Within hybrid DFT (HSE06), the (001) surface of triclinic Y2SiO7C (No. 2) (outermost layer 2 O, subsurface O, from the bulk band edges) is found to have a conduction band minimum below the vacuum level of 1.08 eV. Within hybrid DFT (HSE06), the (001) surface of orthorhombic CuLaBaS3 (No. 62) (outermost layer Ba, subsurface S, from the bulk band edges) is found to have a conduction band minimum below the vacuum level of 1.37 eV.